Computed values

We ran TASK on r2SCAN geometries on bismuth-doped Si3Ge (P-4m2) containing 1.9×10²⁰ cm⁻³ of substitutional Bi_Ge (1.56% of that sublattice) (ordered alloy, neutral dopants in a periodic supercell, undoped r2SCAN lattice parameters, without SOC) (remark: the same calculation in HSE06 missed its lab check) and found that its Drude effective mass in the c direction of the dopant-free host with the same number of electrons in rigid bands is 0.290 mₑ and its optical effective mass normal to c of the undoped host at the same electron density in the rigid-band approximation is 0.611 mₑ.